Calculations on the reaction Rh(Me-amd)(CO)2* → Rh(CO)2* + Me-amd* on Rh(111) (Me-amd: N,N'-dimethylacetamidinate) with rev-vdW-DF2 yield a dTS(Rh-N), breaking bond of 2.07 Å, a rigid-slab imaginary frequency at the first-order saddle point, given as a positive number of 54 cm-1, a net atomic Bader charges summed over the adsorbate in the transition state of -0.45 e and a ZPE correction to the forward barrier of -0.02 eV.